Simulation summary

compound, symmetry, system, method, remark, result
rhombohedral barium titanate, -, silicon on the oxygen site, r2SCAN, -, "distance from the Si atom to its nearest neighbour, O (charge 0) 1.75 Å; displacement of the Si atom from the lattice site (charge 0) 0.44 Å"
cubic La2O3, Ia-3, Si on O's site, HSE06, this charge state isn't settled, "distance from the Si atom to its nearest neighbour, O (charge +3) 1.69 Å; displacement of the Si atom from the lattice site (charge +3) 2.62 Å; distance from the Si atom to its nearest neighbour, O (charge 0) 1.81 Å; displacement of the Si atom from the lattice site (charge 0) 1.74 Å; distance from the Si atom to its nearest neighbour, La (charge -2) 2.72 Å; displacement of the Si atom from the lattice site (charge -2) 1.02 Å"